DFT results

r2SCAN gives Sr2Pt6SiAs (R-3m) an absorption of a small sphere in water (400 to 700 nm) of 18 μm²/μm³ and an absorption of a small sphere in water (700 to 1350 nm) of 6.6 μm²/μm³.